HSE06+D3(BJ) run on HfVBr6 (P-31m) finished: m_e* = 1.06 m_e
DFT-PBEsol run on orthorhombic GeSi2 (Imma), under biaxial strain of -3% in the (001) plane, other dimensions fixed finished: strain-induced change in total energy = 25.21 meV atom⁻¹, average in-plane stress (tensile positive) = -6.885 GPa